Computed values

We ran r2SCAN+D3(BJ) on scandium at the titanium position (Sc_{Ti}) in 1T-titanium ditelluride in No. 164 (1 of 9 replaced) and found that its substitution energy is -0.99 eV. We ran LAK on a cubic beryllium oxide(110) slab in No. 216 (t_film = 8.1 Å) and found that its ionization energy is 7.66 eV.